{"formula": "rearranged form of amorphous SiO2 with F", "case": "one impact of a neutral 35 eV Ar atom, incident along the normal, aimed at a point 0.1 Å from the middle of the widest gap between the top atoms, on a line that passes 1.84 Å from F 0.5 Å below the top and 1.56 Å from O 1.2 Å below the top, slab at 0 K", "xc": "r²SCAN molecular dynamics", "remark": "not checked against measurements; one trajectory, not a mean; a learned potential made the glass", "number of broken bonds remaining in the slab": 0.00}
{"formula": "F on O's site in amorphous InGaZnO4 of low density (5.24 g/cm³)", "case": "at an O site originally bonded to Ga at 1.81 Å, Ga at 1.86 Å, Zn at 2.00 Å", "xc": "HSE06", "remark": "a learned potential made the glass; not checked against measurements; one site in one model", "(+/-) transition level below the conduction band [eV]": -0.57}
{"formula": "the reaction Ir(MeCp)(cod)* + H* → Ir(cod)* + MeCpH* on Ir(111)", "case": "MeCpH: 1-methylcyclopentadiene, cod: 1,5-cyclooctadiene", "xc": "r²SCAN+rVV10//rev-vdW-DF2", "remark": "this method puts whole depositions too far uphill", "reaction energy with each species adsorbed separately [eV]": -2.68}
{"formula": "OH-terminated m-HfO2(-111) (terminal OH: 2.3 nm⁻², bridging OH: 2.3 nm⁻²)", "case": "surface O atom (bonded to 2 Hf, and to Hf of the adsorbate; accepting an H bond from O; 0.7 Å below the adsorbate-free surface's top heavy atom) beside reacted HfCl4 (split into Cl3Hf (on Hf and O) and Cl (on Hf)), coverage = 0.76/nm2", "xc": "r²SCAN on r²SCAN+rVV10 geometries", "remark": "other products may be lower", "Bader effective charge of oxygen in the ground state [e]": -1.30, "atoms-in-molecules (AIM) charge on O with the core vacancy present and its charge counted [e]": -0.80}
{"formula": "CH3CH2CHC(ads) → CH3CHCHC(ads) + H(ads) on the Ru(10-11) surface", "xc": "optB88-vdW//rev-vdW-DF2", "remark": "the same calculation in rev-vdW-DF2 missed its lab check", "barrier height from the adsorbed reactant to the transition state [eV]": 0.32}
{"formula": "AlCl3 on the 2×1 Si(100) surface, each dimer half NH2- and half H-terminated, with the NH2 ends all on one side of the row", "case": "not dissociated, surface concentration 0.85E14 cm-2", "xc": "rev-vdW-DF2//r²SCAN+rVV10", "remark": "not checked against measurements", "energy of adsorption from half an isolated Al2Cl6 molecule [eV]": -1.34}
{"formula": "bare Cu(100) following oxygen adsorption, 15.8 × 10¹⁴ cm⁻² O added", "case": "removal of one surface atom as Cu(g), 1.01 nm² surface cell", "xc": "r²SCAN+rVV10", "remark": "not checked against measurements; a rebuilt layer, which a real surface needn't reach; an upper bound; r2SCAN+rVV10's magnetism here may be an artefact", "E_rem, lowest value among the sites found, any ligands sourced from the surface [eV]": 4.64}
{"formula": "(0001) surface of β-Si3N4 bearing 6.0 NH2 and 6.0 NH per square nanometer", "case": "band of the C-H stretch of CH3 bonded to N (mixed with the symmetric C-H stretch of CH2 bonded to C and N; the 4th highest in wavenumber of 4 such; 2 modes per cell) at the reacting site after the step N-H* + Hf(NEtMe)4 → N-Hf(NEtMe)3* + HNEtMe, cell area 1.5 nm²", "xc": "PBEsol", "remark": "such values missed their lab check in r2SCAN+rVV10; the product may have lower forms", "intensity-weighted average harmonic wavenumber [cm^-1]": 2833}
{"formula": "SiC", "sg": "P63mc", "case": "Ni on Si's site at the C core of the basal 30° Shockley partial, 4H polytype, Burgers vector 1/3⟨1-100⟩, line along ⟨11-20⟩, glide plane (0001), core structure: glide set, with its core atoms paired along the line, one defect per 12.3 Å of line", "xc": "r2SCAN", "shortest interatomic distance to Ni at the core in charge state -1 [angstrom]": 1.97, "net atomic charge of Ni at the dislocation core from Löwdin population analysis, charge state -1 [e]": 0.96, "local magnetic moment of Ni at the dislocation core, charge state -1 (Hirshfeld partitioning) [μ_B]": 0.68, "distance of the lowest-energy site from the dislocation core centre, charge state -1 [angstrom]": 1.5, "Voronoi excess volume, before segregation, of its most favourable core site at charge -1 [%]": 11.6}
{"formula": "elementary step AlClI2* → AlI2* + Cl* at the Al/Co-terminated (110) surface of CoAl", "xc": "rev-vdW-DF2", "Al-Cl bond length in the transition state (breaking bond) [angstrom]": 3.06, "TS imaginary mode frequency with a frozen slab (absolute value) [cm^-1]": 33, "q_ads(TS), net Bader charge [e]": -0.16, "ZPE correction to the forward barrier [eV]": -0.02}
{"formula": "free pair of neutral cobalt and iodine atoms", "case": "spin-polarized (unrestricted), lowest state found", "xc": "scalar-relativistic r²SCAN", "remark": "spin-contaminated, so the true ground state's may differ", "number of unpaired electrons (n_α − n_β) at r = 0.35 Å": 0.00}